Computed values

r2SCAN meta-GGA run on post-perovskite MgSiO₃ finished: G = 130 GPa, E = 326 GPa; vs measured: MgSiO3 (bridgmanite, Pnma): shear modulus = 184.2 GPa; MgSiO3 (phase not stated): Young's modulus = 90 GPa (ceramic)
r2SCAN+U run on CrYSbO₆ (space group Cc) finished: G = 75 GPa, E = 196 GPa
r2SCAN meta-GGA run on ZrGe₂ (space group Cmcm) finished: G = 78.8 GPa, E = 193 GPa
r2SCAN+U run on WMn₂CoO₆ (space group P1̄) finished: G = 47 GPa, E = 127 GPa
r2SCAN+rVV10 run on SnZn₂SbAsTe (space group P3m1) finished: G = 23 GPa, E = 61 GPa
r2SCAN meta-GGA run on La2Co15Ni2 (space group R-3m) finished: G = 38 GPa, E = 104 GPa
r2SCAN+U run on FeLaPbSrO₆ (space group P2₁) finished: G = 65 GPa, E = 170 GPa
r2SCAN meta-GGA run on TaCo3B2 (space group R-3m) finished: G = 179 GPa, E = 449 GPa
r2SCAN meta-GGA run on CuS₂ (space group C2/m) finished: G = 29 GPa, E = 77 GPa
r2SCAN meta-GGA run on MnSi (space group P2₁/c) finished: G = 88 GPa, E = 228 GPa
r2SCAN meta-GGA run on Mo2Mn2CuAl2B2 (space group Cmmm) finished: G = 110 GPa, E = 270 GPa
r2SCAN meta-GGA run on ThCeO₄ (space group I4₁/amd) finished: G = 83 GPa, E = 218 GPa
r2SCAN meta-GGA run on Ru₂Ba₂O₇ (space group Ima2) finished: G = 66 GPa, E = 171 GPa
r2SCAN meta-GGA run on NiCo₇Si₁₆ (space group Fm3̄m) finished: G = 82 GPa, E = 217 GPa
r2SCAN meta-GGA run on IrGa₆MnCo₄Sr₁₂As₆O₁₈ (space group C222) finished: G = 59 GPa, E = 148 GPa
r2SCAN meta-GGA run on tetragonal SiS₂ finished: G = 22 GPa, E = 53 GPa
r2SCAN+U run on Cr2Br3Cl3 (space group R32) finished: G = 21 GPa, E = 51 GPa
r2SCAN+U run on ReTi₂LaBaKO₉ (space group P4mm) finished: G = 110 GPa, E = 277 GPa
r2SCAN meta-GGA run on KCO₃ (space group P2₁2₁2) finished: G = 7 GPa, E = 20 GPa
r2SCAN meta-GGA run on AuPrSbAs (space group P4/nmm) finished: G = 37 GPa, E = 96 GPa
r2SCAN meta-GGA run on Li2VMo3N6 (space group P6322) finished: G = 176 GPa, E = 430 GPa
r2SCAN meta-GGA run on TaC (space group P6₃/mmc), spin-paired calculation finished: G = 215 GPa, E = 530 GPa; vs measured: TaC (Fm-3m): shear modulus = 221 GPa, Young's modulus = 560 GPa
r2SCAN+rVV10 run on K₂SiC₂₃NPF₁₂ (space group P1) finished: G = 55 GPa
r2SCAN+rVV10 run on Li₅AsO (space group Pnma) finished: G = 36 GPa, E = 86 GPa
r2SCAN meta-GGA run on NaBaGeTaO₆ (space group F4̄3m) finished: G = 120 GPa, E = 299 GPa
r2SCAN+rVV10 run on SrB₂O₅H₂ (space group P2₁) finished: G = 42 GPa, E = 110 GPa
r2SCAN+rVV10 run on CuLi₃Te₂ (space group P4̄m2) finished: G = 22 GPa, E = 56 GPa
r2SCAN meta-GGA run on BiIn₂V₉ (space group P3̄c1) finished: G = 61 GPa, E = 153 GPa
r2SCAN+rVV10 run on CdNdFrPo₂Te (space group Cmcm) finished: G = 14 GPa, E = 34 GPa
r2SCAN meta-GGA run on Pt₂IrFe (space group I4/mmm) finished: G = 100 GPa, E = 266 GPa
r2SCAN meta-GGA run on TiCeO₄ (space group C2/c) finished: G = 68.3 GPa, E = 181 GPa
r2SCAN meta-GGA run on Fe₂Mo₃SiC (space group Fd3̄m) finished: G = 151 GPa, E = 381 GPa